Computed values

When IrSiS (#4) is calculated with DFT-r2SCAN (remark: signs depend on the cell's orientation), the electronic term of the EO tensor element r22 is -2.63 pm/V, the electronic term of the EO tensor element r61 is -0.37 pm/V, the electronic term of the EO tensor element r12 is -0.37 pm/V, the electronic term of the EO tensor element r43 is 0.09 pm/V, the electronic term of the EO tensor element r63 is -0.04 pm/V and the electronic term of the EO tensor element r32 is 0.09 pm/V.

We ran PBEsol + SOC on ZrTaN (P4/nmm) and found that its free-carrier plasma frequency is 5.1 eV, its rms electron speed at EF is 0.53 ×10⁶ m/s, its Fermi-level density of states g(EF) summed over spin is 0.49 per eV per atom, its total e–ph coupling constant is 0.47, its transport electron-phonon coupling constant is 0.61 and its λtr-weighted median phonon energy is 23 meV.

When holes in YCuOSe (P4/nmm) is calculated with r2SCAN + SOC, the thermopower S with 1e+18 carriers/cm³ at 900 K is 742 μV K⁻¹, the thermopower S with 1e+19 carriers/cm³ at 900 K is 544 μV K⁻¹, the thermopower S with 1e+20 carriers/cm³ at 900 K is 347 μV K⁻¹ and the thermopower S with 1e+21 carriers/cm³ at 900 K is 164 μV K⁻¹.

When ordered W0.5Mo0.5S2 (#164) is calculated with HSE06 + SOC, the relaxation-time-normalized electrical conductivity of the undoped crystal parallel to the a axis at 900 K is 0.0029 ×10¹⁸ per Ω m s.

When Sr2LuNbO6 double perovskite is calculated with DFT-r2SCAN, the strontium phonon band centre is 129 cm^-1, the lutetium phonon band centre is 143 cm^-1, the niobium phonon band centre is 254 cm^-1 and the oxygen phonon band centre is 388 cm^-1.

When holes in arsenic(III) selenide (As2Se3) (#2) is calculated with r2SCAN + SOC, the peak relaxation-time-normalized power factor at room temperature is 5.0 ×10¹⁰ W/(m K² s), the peak relaxation-time-normalized power factor at 600 K is 11 ×10¹⁰ W/(m K² s) and the peak relaxation-time-normalized power factor at 900 K is 14 ×10¹⁰ W/(m K² s).

When aluminium tantalate (AlTaO4) (#30) is calculated with DFT-r2SCAN, the aluminum phonon band centre is 380 cm^-1, the tantalum phonon band centre is 184 cm^-1 and the oxygen phonon band centre is 500 cm^-1.

When BaAg2GeTeS3 (P1) is calculated with DFT-HSE06, the electronic contribution to the dielectric constant is 6.33, the index of refraction is 2.52, the refractive index anisotropy (Δn) is 0.233, the sub-bandgap reflectance is 0.186 and the αe is 31.0 Å³ per formula unit.